DFT-PBEsol run on P impurity at the (10-13) symmetric tilt boundary with [1-210] tilt axis in hexagonal close-packed Ru, 0.67 nm² per solute atom (remark: only its sign in r2SCAN was checked against measurements) finished: Rice-Wang ΔW_sep per solute, no solute migration to a better surface site after cleavage (< 0 embrittling) = -1.58 eV
DFT (r2SCAN) run on Hf at the coincidence interface of Cu(111) with N-terminated TiN(111), one solute atom per 0.66 nm², matched at 4:3 surface cells, rotated by 30°, TiN strained by -2.4% and -2.4% (remark: this method missed its lab check; an idealized interface, with no sites tried inside the TiN; the two sides sheared, so it depends on the coverage) finished: ΔW_sep per solute atom (Rice-Wang), solute on the Cu fracture surface, negative for embrittlement = 2.56 eV, change in ideal work of separation per area, solute remaining on the Cu surface = 0.62 J/m2
DFT-PBEsol run on Co segregated to the coincidence interface between Ru(0001) and N-terminated TaN(0001) in the WC structure, 1.01 nm² of interface per solute atom, surface cell ratio 16:13, relative rotation 13.9°, residual TaN strain 2.2% / 2.2% (remark: the same calculation in r2SCAN missed its lab check; an idealized interface, with no sites tried inside the TaN; the fracture surfaces are metastable) finished: ΔW_sep per solute atom (Rice-Wang), solute on the Ru fracture surface, negative for embrittlement = 0.12 eV
DFT-PBEsol run on S substituting for Ti at the coincidence interface of C54 TiSi2(001) with Ru(0001), 1 solute atom per 0.79 nm², 1:3 surface cell match, 29.9° rotation, Ru strained by 2% and 1.4%, a < b < c setting (remark: the same calculation in r2SCAN missed its lab check; an idealized interface, with no sites tried inside the Ru; the conductor would break within itself first) finished: Rice-Wang ΔW_sep per solute, solute retained on the cleaved TiSi2 surface (< 0 embrittling) = -3.35 eV
RPBE run on Zn at the coincidence interface of Rh(111) with Ti-terminated TiN(111), one solute atom per 1.00 nm², matched at 16:13 surface cells, rotated by 13.9°, TiN strained by -0.4% and -0.4% (remark: the same calculation in r2SCAN missed its lab check; an idealized interface, with no sites tried inside the TiN; the conductor would break within itself first) finished: Rice-Wang ΔW_sep per solute, solute retained on the cleaved TiN surface (< 0 embrittling) = 0.22 eV
RPBE run on Nb at the Σ19 (116) symmetric tilt grain boundary about [1-10] in bcc Mo, 0.61 nm² per solute atom (remark: only its sign in r2SCAN was checked against measurements) finished: free-surface minus interface segregation energy per solute atom (Rice-Wang, negative = embrittling), with the most stable site on either fracture surface = 0.27 eV
RPBE run on In at the coincidence-site-lattice interface Cu(111)/bcc Ta(110), interfacial solute density of one atom per 0.78 nm², 14:10 surface cells in coincidence at 10.2°, tantalum layer strained by 3.1% and -2.7% (remark: the same calculation in r2SCAN missed its lab check; an idealized interface, with no sites tried inside the Ta; the conductor would break within itself first) finished: ΔW_sep per solute atom (Rice-Wang), solute on the Cu fracture surface, negative for embrittlement = -0.67 eV
DFT (r2SCAN) run on Co at the Σ5 (310)[001] symmetric tilt grain boundary in bcc Nb, one solute atom per 0.86 nm² (remark: only its sign was checked against measurements; the two sides sheared, so it depends on the coverage) finished: Rice-Wang ΔW_sep per solute, no solute migration to a better surface site after cleavage (< 0 embrittling) = 0.95 eV, change in work of separation per area, solute retained at the site exposed by cleavage = 0.18 J/m2
DFT (r2SCAN) run on interfacial C at coincident Cu(111)/w-AlN(0001) (Al-terminated), 0.72 nm² of interface per solute atom, surface cell ratio 13:9, relative rotation 13.9°, residual AlN strain -2.2% / -2.2% (remark: this method missed its lab check; an idealized interface, with no sites tried inside the AlN; the conductor would break within itself first) finished: ΔW_sep per solute atom (Rice-Wang), solute on the Cu fracture surface, negative for embrittlement = 0.45 eV, change in ideal work of separation per area, solute remaining on the Cu surface = 0.10 J/m2
DFT (r2SCAN) run on interstitial B at the (131) twin boundary in C54 TiSi2, one solute atom per 0.73 nm², with a the shortest axis and c the longest (remark: not checked against measurements) finished: free-surface minus interface segregation energy per solute atom (Rice-Wang, negative = embrittling), with the most stable site on either fracture surface = -0.43 eV, ΔW_sep per unit area with the solute on its preferred fracture surface, at the most stable site = -0.09 J/m2, free surface segregation energy E_seg (bulk TiSi2 interstitial reference, solute in its lowest-energy site on either fracture surface, exothermic negative) = -0.75 eV
rev-vdW-DF2 run on interfacial Ag in the Cu(111)/two-layer graphene coincidence supercell, 0.66 nm² per solute atom, 12:13 coincidence of surface unit cells, 16.1° in-plane rotation, strain in graphene of -1.5% and -1.5% (remark: the same calculation in r2SCAN missed its lab check; an idealized interface, with no sites tried inside the graphene) finished: per-solute change in Griffith work of fracture with the solute retained on the graphene surface (Rice-Wang theory, negative if embrittling) = 2.60 eV
r2SCAN+rVV10 run on S substituting for Mo at the coincidence interface of tetragonal MoSi2(110) with two sheets of graphene, 0.71 nm² per solute atom, 4:13 coincidence of surface unit cells, 13.9° in-plane rotation, strain in graphene of 2.1% and 1.8% (remark: the same calculation in r2SCAN missed its lab check; an idealized interface, with no sites tried inside the graphene) finished: Rice-Wang ΔW_sep per solute, solute retained on the cleaved MoSi2 surface (< 0 embrittling) = -1.76 eV, solute effect on work of separation, ΔW_sep per unit area, solute on the MoSi2 cleavage surface = -0.40 J/m2